[r2SCAN meta-GGA] Au6 La5 Y1 (Immm): ε″ (interband, 3 eV) = 4.3, ε″ (interband, 5 eV) = 8.9
[r2SCAN meta-GGA] Ba1 Ga2 Ge2 Sr2 (Immm): average Ba Bader charge = 1.17 e, average Sr Bader charge = 1.34 e, average Ga Bader charge = -0.47 e, average Ge Bader charge = -1.45 e
[r2SCAN meta-GGA] Cr1 Se6 Tb3 (Pnnm): me* = 0.42 m₀
[r2SCAN+rVV10 shifted to the HSE06 gap] As2Se2S (C2/m): RI at 589 nm (vibration direction 3° from a) = 3.79, refractive index at 589 nm for light polarized along b = 4.85, refractive index at 589 nm nearly normal to the ab plane = 5.02 [experiment: As2Se2S (amorphous): refractive index = 2.7 (at 1550 nm)]
[r2SCAN+rVV10] Cs2 Se1 Sn1 Te2 (C2/m): occupied Te 5s band centre relative to the VBM = -9.71 eV, 5p orbital population per Te atom (occupied states) = 4.8, occupied Te 5p band centre relative to the VBM = -0.83 eV, 4p orbital population per Se atom (occupied states) = 4.7, occupied Se 4p band centre relative to the VBM = -2.04 eV
[r2SCAN meta-GGA] Sr6InGe2 (Immm): average Sr Bader charge = 1.17 e, average In Bader charge = -2.30 e, average Ge Bader charge = -2.03 e
[r2SCAN+rVV10] Pd3P2S8 (palladium thiophosphate) (P-3m1): bulk/shear modulus ratio = 1.77, vl = 3.06 km/s, S-wave velocity VS = 1.74 km/s, average speed of sound = 1.93 km/s, Debye temperature = 202 K, minimum phonon thermal conductivity = 0.45 W/(m·K)
[r2SCAN+rVV10] La3 S1 Se2 (I4/mmm) (remark: metallic, and in good metals electrons carry most of the heat): bulk/shear modulus ratio = 2.17, vl = 4.54 km/s, S-wave velocity VS = 2.43 km/s, average speed of sound = 2.71 km/s, Debye temperature = 269 K, minimum phonon thermal conductivity = 0.58 W/(m·K)